Q: What does r²SCAN give for Sr2In2Sn (No. 12)?
A: The electric field gradient V_zz at Sn is -6.46 ×10²¹ V/m² and the electric field gradient asymmetry η at the tin nucleus is 0.68.

Task: estimate the r²SCAN+rVV10 result for B8 MgTe.
Answer: electric field gradient V_zz at Mg -0.134 ×10²¹ V/m², electric field gradient asymmetry η at the magnesium nucleus 0.00, absolute value of eQV_zz/h at the magnesium nucleus 0.647 MHz, position of the highest-frequency peak in the magnesium NQR spectrum 0.194 MHz, electric field gradient V_zz at Te -0.75 ×10²¹ V/m² and electric field gradient asymmetry η at the tellurium nucleus 0.00